According to DFT-r2SCAN, CaIrGeSi₂ in I4mm has a mean Bader basin volume (Ca) of 13.3 Å³, a mean Bader basin volume (Ir) of 27.3 Å³, a mean Bader basin volume (Ge) of 20.4 Å³ and a mean Bader basin volume (Si) of 14.4 Å³.
At the r2SCAN+rVV10 level, Ag₆ThBr₁₂ in R3̄ shows a mean Bader basin volume (Ag) of 20.6 Å³, a mean Bader basin volume (Th) of 21.2 Å³ and a mean Bader basin volume (Br) of 33.5 Å³.
At the r2SCAN+rVV10 level, Hg₂ReF₆ in Cmmm shows a mean Bader basin volume (Hg) of 25.4 Å³, a mean Bader basin volume (Re) of 10.0 Å³ and a mean Bader basin volume (F) of 14.0 Å³.
At the DFT-r2SCAN level, ordered W₀.₅Mo₀.₅B in Amm2 shows a mean Bader basin volume (W) of 13.0 Å³, a mean Bader basin volume (Mo) of 12.3 Å³ and a mean Bader basin volume (B) of 8.0 Å³.
According to DFT-r2SCAN, HfNiZn₂ in Cmcm has a mean Bader basin volume (Hf) of 14.4 Å³, a mean Bader basin volume (Ni) of 15.4 Å³ and a mean Bader basin volume (Zn) of 15.0 Å³.
At the DFT-r2SCAN level, LaNiZnGa₂ in Imm2 shows a mean Bader basin volume (La) of 21.9 Å³, a mean Bader basin volume (Ni) of 16.8 Å³, a mean Bader basin volume (Zn) of 16.4 Å³ and a mean Bader basin volume (Ga) of 18.9 Å³.
According to r2SCAN+rVV10, Li₂HgCl₄ in P4̄2m has a mean Bader basin volume (Li) of 3.6 Å³, a mean Bader basin volume (Hg) of 24.7 Å³ and a mean Bader basin volume (Cl) of 33.7 Å³.
According to r2SCAN+U, K2UI2Cl4 in C2/m has a mean Bader basin volume (K) of 23.3 Å³, a mean Bader basin volume (U) of 19.7 Å³, a mean Bader basin volume (I) of 55.2 Å³ and a mean Bader basin volume (Cl) of 35.6 Å³.
At the DFT-r2SCAN level, ordered TiTa₁.₅Nb₀.₅ in P2₁/m shows a mean Bader basin volume (Ti) of 12.2 Å³, a mean Bader basin volume (Ta) of 20.9 Å³ and a mean Bader basin volume (Nb) of 19.8 Å³.
According to DFT-r2SCAN, NbPt₇ in C2/m has a mean Bader basin volume (Nb) of 11.3 Å³ and a mean Bader basin volume (Pt) of 16.1 Å³.
According to r2SCAN+rVV10, Cs₂BaHgBr₆ in P2₁/c has a mean Bader basin volume (Cs) of 40.3 Å³, a mean Bader basin volume (Ba) of 27.6 Å³, a mean Bader basin volume (Hg) of 20.9 Å³ and a mean Bader basin volume (Br) of 42.4 Å³.
At the r2SCAN+rVV10 level, K₃Ac₂NpS₆ in C2/m shows a mean Bader basin volume (K) of 21.6 Å³, a mean Bader basin volume (Ac) of 25.0 Å³, a mean Bader basin volume (Np) of 21.8 Å³ and a mean Bader basin volume (S) of 36.2 Å³.
At the DFT-r2SCAN level, Sr2AgAu3Sn4 in P-4m2 shows a mean Bader basin volume (Sr) of 20.5 Å³, a mean Bader basin volume (Ag) of 23.0 Å³, a mean Bader basin volume (Au) of 28.9 Å³ and a mean Bader basin volume (Sn) of 25.2 Å³.
According to DFT-r2SCAN, Cu₂GaSeS₂ in Cc has a mean Bader basin volume (Cu) of 13.6 Å³, a mean Bader basin volume (Ga) of 13.3 Å³, a mean Bader basin volume (Se) of 27.6 Å³ and a mean Bader basin volume (S) of 23.5 Å³.
According to DFT-r2SCAN, BaCa₇Mg₅ in Imm2 has a mean Bader basin volume (Ba) of 38.5 Å³, a mean Bader basin volume (Ca) of 24.1 Å³ and a mean Bader basin volume (Mg) of 52.3 Å³.
According to r2SCAN+rVV10, C30H34Co2N4O8 in P-1 has a mean Bader basin volume (N) of 13.2 Å³, a mean Bader basin volume (H) of 6.3 Å³, a mean Bader basin volume (Co) of 9.5 Å³, a mean Bader basin volume (C) of 9.0 Å³ and a mean Bader basin volume (O) of 15.3 Å³.
At the DFT-r2SCAN level, ScHf₂Ti₃ in P6̄2m shows a mean Bader basin volume (Sc) of 12.6 Å³, a mean Bader basin volume (Hf) of 26.7 Å³ and a mean Bader basin volume (Ti) of 17.9 Å³.
At the DFT-r2SCAN level, Ag₅Zn₂Ga₂ in P1̄ shows a mean Bader basin volume (Ag) of 17.6 Å³, a mean Bader basin volume (Zn) of 13.9 Å³ and a mean Bader basin volume (Ga) of 16.0 Å³.
At the DFT-r2SCAN level, TiV₂Ir in F4̄3m shows a mean Bader basin volume (Ti) of 9.4 Å³, a mean Bader basin volume (V) of 11.4 Å³ and a mean Bader basin volume (Ir) of 24.3 Å³.
According to r2SCAN+rVV10, C₈H₁₂FN₇O₃ in P1̄ has a mean Bader basin volume (C) of 7.1 Å³, a mean Bader basin volume (H) of 3.1 Å³, a mean Bader basin volume (O) of 17.0 Å³, a mean Bader basin volume (N) of 14.8 Å³ and a mean Bader basin volume (F) of 16.2 Å³.
According to DFT-r2SCAN, Rb2AcReN4 in Pmn21 has a mean Bader basin volume (Rb) of 26.8 Å³, a mean Bader basin volume (Ac) of 26.6 Å³, a mean Bader basin volume (Re) of 13.7 Å³ and a mean Bader basin volume (N) of 20.0 Å³.
According to DFT-r2SCAN, BaAuSF in Cmme has a mean Bader basin volume (Ba) of 24.4 Å³, a mean Bader basin volume (Au) of 23.2 Å³, a mean Bader basin volume (S) of 26.6 Å³ and a mean Bader basin volume (F) of 14.9 Å³.
According to DFT-r2SCAN, La₇Sn in Fm3̄m has a mean Bader basin volume (La) of 32.4 Å³ and a mean Bader basin volume (Sn) of 43.7 Å³.
At the DFT-r2SCAN level, Y₂Rh₂ZnAl in Ibam shows a mean Bader basin volume (Y) of 16.2 Å³, a mean Bader basin volume (Rh) of 29.9 Å³, a mean Bader basin volume (Zn) of 14.9 Å³ and a mean Bader basin volume (Al) of 8.3 Å³.
According to DFT-r2SCAN, Ti8GaGe2 in C2/m has a mean Bader basin volume (Ti) of 13.8 Å³, a mean Bader basin volume (Ga) of 23.1 Å³ and a mean Bader basin volume (Ge) of 23.9 Å³.
According to r2SCAN+U, CaCo₃Pd₄O₁₂ in Im3̄ has a mean Bader basin volume (Ca) of 11.6 Å³, a mean Bader basin volume (Co) of 9.3 Å³, a mean Bader basin volume (Pd) of 11.1 Å³ and a mean Bader basin volume (O) of 10.6 Å³.
According to DFT-r2SCAN, NbV3Mo6 in P-1 has a mean Bader basin volume (Nb) of 15.4 Å³, a mean Bader basin volume (V) of 11.5 Å³ and a mean Bader basin volume (Mo) of 16.8 Å³.
According to r2SCAN+rVV10, C₁₂H₂₆N₂O₁₀ in P1̄ has a mean Bader basin volume (C) of 6.8 Å³, a mean Bader basin volume (H) of 4.6 Å³, a mean Bader basin volume (O) of 16.4 Å³ and a mean Bader basin volume (N) of 12.3 Å³.
According to DFT-r2SCAN, CaAg₂Zn in Pnma has a mean Bader basin volume (Ca) of 14.6 Å³, a mean Bader basin volume (Ag) of 25.0 Å³ and a mean Bader basin volume (Zn) of 17.3 Å³.
According to r2SCAN+U, AgPuF₅ in C2/c has a mean Bader basin volume (Ag) of 18.6 Å³, a mean Bader basin volume (Pu) of 16.1 Å³ and a mean Bader basin volume (F) of 13.2 Å³.
According to DFT-r2SCAN, ScZrIr in Pnma has a mean Bader basin volume (Sc) of 12.0 Å³, a mean Bader basin volume (Zr) of 15.4 Å³ and a mean Bader basin volume (Ir) of 33.6 Å³.
According to r2SCAN+rVV10, C22H18Cu4I4N4S2 in P-1 has a mean Bader basin volume (N) of 14.2 Å³, a mean Bader basin volume (H) of 6.8 Å³, a mean Bader basin volume (Cu) of 13.8 Å³, a mean Bader basin volume (C) of 10.3 Å³, a mean Bader basin volume (S) of 21.7 Å³ and a mean Bader basin volume (I) of 43.4 Å³.